* Ti₂PbCaO₆ [Pmm2]: PBEsol polycrystalline shear modulus in the Voigt-Reuss-Hill approximation 38.84 GPa, isotropic Young's modulus in the Voigt–Reuss–Hill (VRH) scheme 98.59 GPa, ν (Hill average) 0.269, longitudinal sound velocity vl (polycrystalline) 4.622 km s⁻¹, S-wave velocity of the polycrystalline material 2.597 km s⁻¹
* NiLuAs [P6₃/mmc]: r2SCAN polycrystalline shear modulus in the Voigt-Reuss-Hill approximation 55.11 GPa, isotropic Young's modulus in the Voigt–Reuss–Hill (VRH) scheme 143.9 GPa, elastic stiffness constant C11 236.0 GPa, elastic stiffness constant C12 119.0 GPa, elastic stiffness constant C13 78.37 GPa, elastic stiffness constant C33 142.4 GPa
* AuCs₂H₅ [I4mm]: PET-OMat-S (machine-learned potential) polycrystalline shear modulus in the Voigt-Reuss-Hill approximation 4.48 GPa, isotropic Young's modulus in the Voigt–Reuss–Hill (VRH) scheme 11.75 GPa, elastic stiffness constant C11 14.63 GPa, elastic stiffness constant C12 7.30 GPa, elastic stiffness constant C13 7.85 GPa, elastic stiffness constant C33 17.83 GPa
* Au₃Y₂Ca [P4/mmm]: PET-MAD-S 1.6 (machine-learned potential) polycrystalline shear modulus in the Voigt-Reuss-Hill approximation 27.08 GPa, isotropic Young's modulus in the Voigt–Reuss–Hill (VRH) scheme 71.09 GPa, elastic stiffness constant C11 101.0 GPa, elastic stiffness constant C12 46.39 GPa, elastic stiffness constant C13 43.03 GPa, elastic stiffness constant C33 102.8 GPa
* Tl₂ZnSe₄ [I4̄2m]: PBEsol polycrystalline shear modulus in the Voigt-Reuss-Hill approximation 15.53 GPa, isotropic Young's modulus in the Voigt–Reuss–Hill (VRH) scheme 39.83 GPa, elastic stiffness constant C11 41.93 GPa, elastic stiffness constant C12 23.52 GPa, elastic stiffness constant C13 24.93 GPa, elastic stiffness constant C33 43.69 GPa
* Ba4Pd4TeSe3 [Imm2]: SevenNet-0 (machine-learned potential) polycrystalline shear modulus in the Voigt-Reuss-Hill approximation 18.45 GPa, isotropic Young's modulus in the Voigt–Reuss–Hill (VRH) scheme 49.83 GPa, frequency of the highest optical mode at Γ in the computed cell 128.3 cm^-1, ΔE_mix vs. P63/mmc BaPdTe and P63/mmc BaPdSe 3.773 meV per atom, ν (Hill average) 0.351, longitudinal sound velocity vl (polycrystalline) 3.461 km s⁻¹
* Al₆Ga₃Zr₂Hf [Fmmm]: MACE-MPA-0 (machine-learned potential) polycrystalline shear modulus in the Voigt-Reuss-Hill approximation 79.07 GPa, isotropic Young's modulus in the Voigt–Reuss–Hill (VRH) scheme 188.0 GPa, frequency of the highest optical mode at Γ in the computed cell 291.9 cm^-1, ΔE_mix vs. I4/mmm HfGaAl₂ and I4/mmm ZrGaAl₂ -1.986 meV per atom, ν (Hill average) 0.189, longitudinal sound velocity vl (polycrystalline) 5.898 km s⁻¹
* NiIrRu₂ [Pmm2]: MACE-MPA-0 (machine-learned potential) polycrystalline shear modulus in the Voigt-Reuss-Hill approximation 161.8 GPa, isotropic Young's modulus in the Voigt–Reuss–Hill (VRH) scheme 411.9 GPa, ν (Hill average) 0.273, longitudinal sound velocity vl (polycrystalline) 6.089 km s⁻¹, S-wave velocity of the polycrystalline material 3.402 km s⁻¹, Debye temperature derived from elastic moduli 474.1 K
* TiMgTeO₆ [P312]: SevenNet-l3i5 (machine-learned potential) polycrystalline shear modulus in the Voigt-Reuss-Hill approximation 51.07 GPa, isotropic Young's modulus in the Voigt–Reuss–Hill (VRH) scheme 131.7 GPa, elastic stiffness constant C11 229.7 GPa, elastic stiffness constant C12 105.0 GPa, elastic stiffness constant C13 49.54 GPa, elastic stiffness constant C33 129.4 GPa
* ZnBeBr₄ [I222]: rVV10 polycrystalline shear modulus in the Voigt-Reuss-Hill approximation 5.84 GPa, isotropic Young's modulus in the Voigt–Reuss–Hill (VRH) scheme 15.27 GPa, frequency of the highest optical mode at Γ in the computed cell 461.6 cm^-1, ν (Hill average) 0.307
* GaY₃N [Pm3̄m]: MACE-MPA-0 (machine-learned potential) polycrystalline shear modulus in the Voigt-Reuss-Hill approximation 62.32 GPa, isotropic Young's modulus in the Voigt–Reuss–Hill (VRH) scheme 151.7 GPa, elastic stiffness constant C11 169.9 GPa, elastic stiffness constant C12 49.09 GPa, elastic stiffness constant C44 63.65 GPa, ν (Hill average) 0.217
* Ba3SrCu4Sb4 [C2/m]: SevenNet-l3i5 (machine-learned potential) polycrystalline shear modulus in the Voigt-Reuss-Hill approximation 19.57 GPa, isotropic Young's modulus in the Voigt–Reuss–Hill (VRH) scheme 50.87 GPa, frequency of the highest optical mode at Γ in the computed cell 140.3 cm^-1, ΔE_mix vs. P63/mmc BaCuSb and P63/mmc SrCuSb 1.159 meV per atom, ν (Hill average) 0.300, longitudinal sound velocity vl (polycrystalline) 3.388 km s⁻¹
* GaRb₃P₂O₈ [C2/m]: MACE-MPA-0 (machine-learned potential) polycrystalline shear modulus in the Voigt-Reuss-Hill approximation 32.22 GPa, isotropic Young's modulus in the Voigt–Reuss–Hill (VRH) scheme 82.24 GPa, ν (Hill average) 0.276, longitudinal sound velocity vl (polycrystalline) 5.031 km s⁻¹, S-wave velocity of the polycrystalline material 2.797 km s⁻¹, Debye temperature derived from elastic moduli 377.2 K
* ordered Zn₀.₂₅Cd₀.₂₅Hg₀.₅Se₀.₂₅Te₀.₇₅ [Pmm2]: Stillinger-Weber (force field) polycrystalline shear modulus in the Voigt-Reuss-Hill approximation 19.17 GPa, isotropic Young's modulus in the Voigt–Reuss–Hill (VRH) scheme 50.94 GPa, frequency of the highest optical mode at Γ in the computed cell 290.0 cm^-1, ΔE_mix vs. Pmm2 Cd₂Hg₂SeTe₃ and Pmm2 Zn₂Hg₂SeTe₃ 12.46 meV per atom, ν (Hill average) 0.328, longitudinal sound velocity vl (polycrystalline) 3.270 km s⁻¹
* HfZr5Ga3N3 [Cm]: PET-OMAD-S (machine-learned potential) polycrystalline shear modulus in the Voigt-Reuss-Hill approximation 80.39 GPa, isotropic Young's modulus in the Voigt–Reuss–Hill (VRH) scheme 202.3 GPa, frequency of the highest optical mode at Γ in the computed cell 538.9 cm^-1, ΔE_mix vs. R3m Hf₂GaN and R3m Zr₂GaN -0.107 meV per atom, ν (Hill average) 0.259, longitudinal sound velocity vl (polycrystalline) 5.619 km s⁻¹
* ZnZrY₂ [P4mm]: MACE-MPA-0 (machine-learned potential) polycrystalline shear modulus in the Voigt-Reuss-Hill approximation 28.07 GPa, isotropic Young's modulus in the Voigt–Reuss–Hill (VRH) scheme 71.25 GPa, elastic stiffness constant C11 88.31 GPa, elastic stiffness constant C12 29.89 GPa, elastic stiffness constant C13 39.73 GPa, elastic stiffness constant C33 68.92 GPa
* SnCo₂Ge₂ [P3̄m1]: PET-OMat-S (machine-learned potential) polycrystalline shear modulus in the Voigt-Reuss-Hill approximation 35.36 GPa, isotropic Young's modulus in the Voigt–Reuss–Hill (VRH) scheme 96.18 GPa, elastic stiffness constant C11 146.0 GPa, elastic stiffness constant C12 89.04 GPa, elastic stiffness constant C13 74.28 GPa, elastic stiffness constant C33 298.0 GPa
* CdAg₂SiTe₄ [I4̄2m]: PBEsol polycrystalline shear modulus in the Voigt-Reuss-Hill approximation 15.16 GPa, isotropic Young's modulus in the Voigt–Reuss–Hill (VRH) scheme 41.17 GPa, elastic stiffness constant C11 61.39 GPa, elastic stiffness constant C12 41.79 GPa, elastic stiffness constant C13 42.33 GPa
* GaIn₂Y₂N₅ [R3̄m]: MACE-MPA-0 (machine-learned potential) polycrystalline shear modulus in the Voigt-Reuss-Hill approximation 59.28 GPa, isotropic Young's modulus in the Voigt–Reuss–Hill (VRH) scheme 157.3 GPa, elastic stiffness constant C11 254.1 GPa, elastic stiffness constant C12 121.2 GPa, elastic stiffness constant C13 81.11 GPa, elastic stiffness constant C33 290.6 GPa
* Y5SbBi4 [Immm]: SevenNet-l3i5 (machine-learned potential) polycrystalline shear modulus in the Voigt-Reuss-Hill approximation 24.18 GPa, isotropic Young's modulus in the Voigt–Reuss–Hill (VRH) scheme 63.31 GPa, ν (Hill average) 0.309, longitudinal sound velocity vl (polycrystalline) 3.444 km s⁻¹, S-wave velocity of the polycrystalline material 1.810 km s⁻¹, Debye temperature derived from elastic moduli 190.7 K
* Cu₅Pt [P6̄2m]: EAM (force field) polycrystalline shear modulus in the Voigt-Reuss-Hill approximation 53.76 GPa, isotropic Young's modulus in the Voigt–Reuss–Hill (VRH) scheme 143.4 GPa, elastic stiffness constant C11 236.7 GPa, elastic stiffness constant C12 129.6 GPa, elastic stiffness constant C13 78.69 GPa, elastic stiffness constant C33 253.4 GPa
* Sn₅C₃Si₂ [Cm]: PET-MAD-S 1.6 (machine-learned potential) polycrystalline shear modulus in the Voigt-Reuss-Hill approximation 43.82 GPa, isotropic Young's modulus in the Voigt–Reuss–Hill (VRH) scheme 110.9 GPa, ν (Hill average) 0.266, longitudinal sound velocity vl (polycrystalline) 4.911 km s⁻¹, S-wave velocity of the polycrystalline material 2.774 km s⁻¹, Debye temperature derived from elastic moduli 338.4 K
* TlSiP [R3m]: PET-MAD-S 1.6 (machine-learned potential) polycrystalline shear modulus in the Voigt-Reuss-Hill approximation 31.96 GPa, isotropic Young's modulus in the Voigt–Reuss–Hill (VRH) scheme 82.24 GPa, elastic stiffness constant C11 105.2 GPa, elastic stiffness constant C12 45.04 GPa, elastic stiffness constant C13 34.74 GPa, elastic stiffness constant C33 140.6 GPa
* α-gallium mononitride: r2SCAN polycrystalline shear modulus in the Voigt-Reuss-Hill approximation 112.3 GPa, isotropic Young's modulus in the Voigt–Reuss–Hill (VRH) scheme 282.4 GPa, elastic stiffness constant C11 355.2 GPa, elastic stiffness constant C12 133.3 GPa, elastic stiffness constant C13 92.13 GPa; vs observed: shear modulus 121 GPa (hexagonal, Voigt average of measured single-crystal stiffnesses), Young's modulus 295 GPa (nanoindentation), C11 390 GPa (298 K), C12 145 GPa (wurtzite, single crystal, bulk), C13 110 GPa (wurtzite, 298 K)
* ordered Hg₀.₂₅Zn₀.₇₅S₀.₂₅Te₀.₇₅ [Amm2]: MACE-MPA-0 (machine-learned potential) polycrystalline shear modulus in the Voigt-Reuss-Hill approximation 18.66 GPa, isotropic Young's modulus in the Voigt–Reuss–Hill (VRH) scheme 49.20 GPa, ν (Hill average) 0.318, longitudinal sound velocity vl (polycrystalline) 3.471 km s⁻¹, S-wave velocity of the polycrystalline material 1.792 km s⁻¹, Debye temperature derived from elastic moduli 194.4 K
* AlMoTi₂C₂ [P6₃mc]: PET-OMat-S (machine-learned potential) polycrystalline shear modulus in the Voigt-Reuss-Hill approximation 125.9 GPa, isotropic Young's modulus in the Voigt–Reuss–Hill (VRH) scheme 305.8 GPa, elastic stiffness constant C11 335.2 GPa, elastic stiffness constant C12 85.90 GPa, elastic stiffness constant C13 106.8 GPa, elastic stiffness constant C33 340.2 GPa
* SrH2CdO2Cl2 [P3m1]: PBEsol polycrystalline shear modulus in the Voigt-Reuss-Hill approximation 14.07 GPa, isotropic Young's modulus in the Voigt–Reuss–Hill (VRH) scheme 38.13 GPa, elastic stiffness constant C11 75.00 GPa, elastic stiffness constant C12 44.36 GPa, elastic stiffness constant C13 30.93 GPa
* Hg₆S₅Se [P31m]: PET-OMat-S (machine-learned potential) polycrystalline shear modulus in the Voigt-Reuss-Hill approximation 15.73 GPa, isotropic Young's modulus in the Voigt–Reuss–Hill (VRH) scheme 42.47 GPa, elastic stiffness constant C11 69.27 GPa, elastic stiffness constant C12 39.79 GPa, elastic stiffness constant C13 32.13 GPa, elastic stiffness constant C33 78.68 GPa
* magnesium germanium nitride (MgGeN₂) [R3m]: AM05 polycrystalline shear modulus in the Voigt-Reuss-Hill approximation 64.15 GPa, isotropic Young's modulus in the Voigt–Reuss–Hill (VRH) scheme 164.6 GPa, elastic stiffness constant C11 236.3 GPa, elastic stiffness constant C12 86.48 GPa, elastic stiffness constant C13 51.11 GPa, elastic stiffness constant C33 284.8 GPa
* RhMo₃ [Pm3̄n]: SevenNet-0 (machine-learned potential) polycrystalline shear modulus in the Voigt-Reuss-Hill approximation 71.50 GPa, isotropic Young's modulus in the Voigt–Reuss–Hill (VRH) scheme 197.7 GPa, elastic stiffness constant C11 453.3 GPa, elastic stiffness constant C12 193.7 GPa, elastic stiffness constant C44 46.87 GPa, ν (Hill average) 0.382
* NiZnP [I4/mmm]: PET-OMat-S (machine-learned potential) polycrystalline shear modulus in the Voigt-Reuss-Hill approximation 52.89 GPa, isotropic Young's modulus in the Voigt–Reuss–Hill (VRH) scheme 139.0 GPa, elastic stiffness constant C11 188.5 GPa, elastic stiffness constant C12 79.66 GPa, elastic stiffness constant C13 84.89 GPa, elastic stiffness constant C33 256.2 GPa
* Ba4AsBr5 [Immm]: PET-OMat-S (machine-learned potential) polycrystalline shear modulus in the Voigt-Reuss-Hill approximation 9.90 GPa, isotropic Young's modulus in the Voigt–Reuss–Hill (VRH) scheme 25.07 GPa, ν (Hill average) 0.266, longitudinal sound velocity vl (polycrystalline) 2.769 km s⁻¹, S-wave velocity of the polycrystalline material 1.563 km s⁻¹, Debye temperature derived from elastic moduli 149.0 K